| Compound | Symmetry | System | Theory | Result |
|---|---|---|---|---|
| tetragonal CoNi | P4/mmm | - | MACE-MPA-0 (machine-learned potential) | volume per atom 11 Å^3/atom |
| cubic SrTiO3 | Pm-3m | uniaxial strain ∥ [110]: +2%, transverse dimensions constant | rigid-ion Morse (force field) | lowest optical-branch frequency at the BZ center (negative for an imaginary mode) 154.0 1/cm |
| monoclinic MoReS4 | Pm | (001) in-plane biaxial strain of +3%, no out-of-plane cell relaxation | PBE+D3(BJ) | average nearest-neighbor distance 2.393 Å; shortest Mo nearest-neighbour distance 2.404 Å; longest Mo–neighbour distance in the first coordination sphere 2.462 Å |
| orthorhombic BaSr2Ru3O9 | Cmmm | -4.5% equibiaxial strain in (100) | SevenNet-l3i5 (machine-learned potential) | energy difference ΔE with respect to the unstrained lattice 37.13 meV per atom; average in-plane stress (tensile positive) -9.444 GPa |